Calculated properties

a shorted capacitor of wurtzite Al0.67Sc0.33N (0001) between Mo(110) electrodes (8 cation planes thick, ordered alloy with zigzag chains of the rarer cation, bcc Mo strained to fit the film, abrupt single-domain model, with 1/3 N removed and 1/3 O added for each outermost cation at its top interface, polarized away from the top interface) was studied in PBEsol on r²SCAN+rVV10 geometries (remark: not checked against measurements), where its out-of-plane electric field in the film (negative if it opposes the polarization) equals 2.0 MV/cm.
Within r²SCAN+rVV10, a wurtzite-structured AlN(0001) thin film with ruthenium (0001) top and bottom electrodes shorted together (8 cation planes thick, hcp Ru strained to fit the film, abrupt single-domain model, with 1 N added for each outermost cation at its top interface, polarized toward the top interface) (remark: not checked against measurements) is found to have an out-of-plane electric field in the film (negative if it opposes the polarization) of 0.5 MV/cm.
a shorted capacitor of wurtzite Al0.67Sc0.33N (0001) between Pt(111) electrodes (8 cation planes thick, ordered alloy with zigzag chains of the rarer cation, fcc Pt strained to fit the film, abrupt single-domain model, with Sc in place of all the outermost cations at its top interface, polarized away from the top interface) was studied in r²SCAN+rVV10 (remark: not checked against measurements), where its out-of-plane electric field in the film (negative if it opposes the polarization) equals -1.0 MV/cm.
Within PBEsol on r²SCAN+rVV10 geometries, the short-circuited TiN(111)/Pca2_1-Hf$_{0.5}$Zr$_{0.5}$O$_{2}$(001)/TiN(111) heterostructure with each electrode terminated by its Ti plane (t = 8 cation planes, cation-ordered alloy, rock-salt TiN strained to lattice-match the film, sharp single-domain model, P measured from the cubic fluorite phase, Ta substituted for the electrode metal in its first plane at the top interface, P directed away from the top interface) (remark: not checked against measurements; the film became distorted at an interface) is found to have an out-of-plane electric field in the film (negative if it opposes the polarization) of -2.9 MV/cm.
a shorted capacitor of wurtzite Al0.67Sc0.33N (0001) on Al(111) and under Ru(0001) (8 cation planes thick, ordered alloy with zigzag chains of the rarer cation, fcc Al and hcp Ru strained to fit the film, abrupt single-domain model, polarized toward the top interface) was studied in LDA on r²SCAN+rVV10 geometries (remark: not checked against measurements; an electrode reconstructed), where its out-of-plane electric field in the film (negative if it opposes the polarization) equals 4.0 MV/cm.
Within PBEsol on r²SCAN+rVV10 geometries, an MFM capacitor at V = 0 (film: Pca21 ZrO$_{2}$ (001), both electrodes: W (110)) (monodomain film of 10 cation layers, body-centered cubic tungsten strained to match it, abrupt interfaces, cubic fluorite as the nonpolar reference) (remark: not checked against measurements) is found to have an out-of-plane electric field in the film (negative if it opposes the polarization) of 1.2 MV/cm.
Within LDA on r²SCAN+rVV10 geometries, an MFM capacitor at V = 0 (film: Pca21 Hf$_{0.5}$Zr$_{0.5}$O$_{2}$ (001), both electrodes: W (110)) (8-cation-layer monodomain film, cation-ordered, sharp interfaces, bcc W electrodes strained to the film lattice, 1/6 excess O per terminal cation at the top interface, P referenced to cubic fluorite and directed toward the top electrode) (remark: not checked against measurements) is found to have an out-of-plane electric field in the film (negative if it opposes the polarization) of 2.3 MV/cm.
a shorted capacitor of polar (Pca21) ZrO2 (001) on Ti-ended TiN(111) and under Mo(110) (8 cation planes thick, rock-salt TiN and bcc Mo strained to fit the film, abrupt single-domain model, polarization counted from cubic fluorite, polarized away from the top interface) was studied in TASK on r²SCAN+rVV10 geometries (remark: not checked against measurements; a band edge is near the Fermi level in r2SCAN+rVV10, so carriers may spill into the film), where its out-of-plane electric field in the film (negative if it opposes the polarization) equals -7.7 MV/cm.
Within PBEsol on r²SCAN+rVV10 geometries, the short-circuited TiN(111)/Pca2_1-HfO$_{2}$(001)/TiN(111) heterostructure with each electrode terminated by its Ti plane (8 cation planes thick, rock-salt TiN strained to fit the film, abrupt single-domain model, polarization counted from cubic fluorite, with 1/2 F added for each outermost cation at its top interface, polarized toward the top interface) (remark: not checked against measurements) is found to have an out-of-plane electric field in the film (negative if it opposes the polarization) of -1.3 MV/cm.
an MFM capacitor at V = 0 (film: Pca21 Hf$_{0.5}$Zr$_{0.5}$O$_{2}$ (111), both electrodes: Ru (0001)) (6 cation layers thick, ordered cation sublattice, hcp Ru matched to the film's in-plane cell, single-domain model with abrupt interfaces, polarization taken relative to cubic fluorite, Pt-substituted first electrode plane at the top interface, polarization pointing toward that interface) was studied in TASK on r²SCAN+rVV10 geometries (remark: not checked against measurements), where its out-of-plane electric field in the film (negative if it opposes the polarization) equals 2.1 MV/cm.
Within PBEsol on r²SCAN+rVV10 geometries, an IrAl(001)/PbZr$_{0.5}$Ti$_{0.5}$O$_{3}$(001)/IrAl(001) capacitor (P4mm film, Ir-terminated electrodes) under short-circuit boundary conditions (16 cation planes thick, ending in (Zr,Ti)O2 below and PbO above, ordered alloy, CsCl-type IrAl strained to fit the film, abrupt single-domain model, polarized toward the top interface) (remark: not checked against measurements; the electrode is strained by up to 5.7%; sensitive to the k-mesh) is found to have an out-of-plane electric field in the film (negative if it opposes the polarization) of -0.2 MV/cm.
a shorted capacitor of polar (Pca21) ZrO2 (111) between Re(0001) electrodes (6 cation planes thick, hcp Re strained to fit the film, abrupt single-domain model, polarization counted from cubic fluorite) was studied in r²SCAN+rVV10 (remark: not checked against measurements), where its out-of-plane electric field in the film (negative if it opposes the polarization) equals -1.5 MV/cm.
Within self-consistent HSE06 on r²SCAN+rVV10 geometries, an MFM capacitor at V = 0 (film: Pca21 Hf$_{0.5}$Zr$_{0.5}$O$_{2}$ (001), both electrodes: Pt (111)) (8 cation layers, ordered cation arrangement, fcc platinum pseudomorphic to the film, single ferroelectric domain, abrupt junctions, P relative to centrosymmetric cubic fluorite) (remark: not checked against measurements; the electrode is strained by up to 5.7%; an electrode reconstructed; a hybrid is unreliable in the metal) is found to have an out-of-plane electric field in the film (negative if it opposes the polarization) of 2.2 MV/cm.
Within RPBE on r²SCAN+rVV10 geometries, a tetragonal P4mm KNbO$_{3}$(001) ferroelectric capacitor with Rh(001) electrodes under short-circuit boundary conditions (16 cation-plane slab terminated by NbO$_{2}$ at the bottom and KO at the top, Rh electrodes (fcc) strained in-plane to the film, abrupt interfaces, single domain, P up (away from the bottom interface)) (remark: not checked against measurements; sensitive to the k-mesh; a band edge is near the Fermi level in r2SCAN+rVV10, so carriers may spill into the film) is found to have an out-of-plane electric field in the film (negative if it opposes the polarization) of -0.5 MV/cm.
a tetragonal P4mm BaTiO$_{3}$(001) ferroelectric capacitor with Pd(001) electrodes under short-circuit boundary conditions (N = 17 cation planes, BaO-ended film, epitaxially strained fcc Pd electrodes, abrupt interfaces, one polar domain) was studied in PBEsol in Quantum ESPRESSO on r²SCAN+rVV10 geometries (remark: not checked against measurements), where its out-of-plane electric field in the film (negative if it opposes the polarization) equals -0.7 MV/cm.
a metal-ferroelectric-metal stack of (001)-oriented Pca2_1 HfO$_{2}$ and Si-terminated CoSi$_{2}$(001) at zero bias (8-cation-layer film, CaF2-type CoSi$_{2}$ electrodes strained to the film's lattice, monodomain, sharp interfaces, polarization referenced to the cubic fluorite phase) was studied in PBEsol in Quantum ESPRESSO on r²SCAN+rVV10 geometries (remark: not checked against measurements; the electrode is strained by up to 5.6%), where its out-of-plane electric field in the film (negative if it opposes the polarization) equals -0.1 MV/cm.
the short-circuited TaN(111)/Pca2_1-HfO$_{2}$(001)/TaN(111) heterostructure with each electrode terminated by its N plane (abrupt monodomain MFM stack, ferroelectric of 8 cation layers, rs-TaN strained to its lattice, P with respect to cubic fluorite) was studied in r²SCAN+rVV10 (remark: not checked against measurements; an electrode reconstructed), where its out-of-plane electric field in the film (negative if it opposes the polarization) equals 11.7 MV/cm.
a shorted capacitor of polar (Pca21) Hf0.5Zr0.5O2 (001) between Mo(110) electrodes (8 cation planes thick, ordered alloy, bcc Mo strained to fit the film, abrupt single-domain model, polarization counted from cubic fluorite, with Hf in place of all the outermost cations at its top interface, polarized toward the top interface) was studied in PBEsol on r²SCAN+rVV10 geometries (remark: not checked against measurements), where its out-of-plane electric field in the film (negative if it opposes the polarization) equals -0.2 MV/cm.
Within RPBE on r²SCAN+rVV10 geometries, the short-circuited VN(111)/Pca2_1-Hf$_{0.5}$Zr$_{0.5}$O$_{2}$(001)/VN(111) heterostructure with each electrode terminated by its V plane (cation-ordered monodomain film of 8 cation layers, rocksalt VN electrodes strained to the film lattice, sharp interfaces, P relative to cubic fluorite) (remark: not checked against measurements) is found to have an out-of-plane electric field in the film (negative if it opposes the polarization) of 2.8 MV/cm.
Within r²SCAN+rVV10, a shorted capacitor of wurtzite Zn0.67Mg0.33O (0001) between Ti-ended TiC(111) electrodes (8 cation planes thick, ordered alloy with zigzag chains of the rarer cation, rock-salt TiC strained to fit the film, single domain) (remark: not checked against measurements; the electrode is strained by up to 6.1%; an interface reacted; carriers spilled into the film in r2SCAN+rVV10, so barriers and fields reflect a pinned band edge, not the interface) is found to have an out-of-plane electric field in the film (negative if it opposes the polarization) of 7.1 MV/cm.